At the r²SCAN+U+rVV10 level, RbTl$_{2}$VBr$_{6}$ in R$\bar{3}$ shows a shortest V–Br distance of 2.55 angstrom, a shortest Rb–Br distance of 3.30 angstrom and a shortest Tl–Br distance of 3.30 angstrom. At the r²SCAN+rVV10 level, K$_{2}$As$_{3}$ in Fmmm shows a d$_{NN}$(As–As) of 2.39 angstrom and a shortest K–As distance of 3.45 angstrom.